First-principles data

Within HSE06 on r2SCAN geometries, 4H-SiC (space group P6₃mc) in which Pb replaces 2.78% of the Si atoms (1.3×10²¹ cm⁻³) (ordered array of neutral impurities on hexagonal (h) sites, 4 nearest-neighbor C, pure host's r2SCAN lattice, local symmetry 3m, spin-orbit coupling neglected) (remark: not checked against measurements; another form is close in energy, and other methods may prefer it) is found to have a mean energy of the Pb s level in the conduction band (above the valence band edge) of 5.38 eV, a bottom of the Pb s level in the conduction band (above the valence band edge) of 5.38 eV, a top of the Pb s level in the conduction band (above the valence band edge) of 5.38 eV, a filling of the Pb s level in the conduction band of 0.0 % and a share on Pb of the Pb s level in the conduction band of 27 %.